First-principles data

monoclinic ZrO2 in P21/c, no. 14, N_i defect, spin state with total moment 0 μB for defect charge +5 and 1 μB for defect charge +4, metastable form of the defect at charge +5 | HSE06 (remark: one charge is never the lowest (negative U); an unsure charge correction) | mass-weighted atomic displacement between the relaxed +5 and +4 charge states 2.42 amu^½ Å | maximum ionic displacement between the +5 and +4 charge states 0.28 Å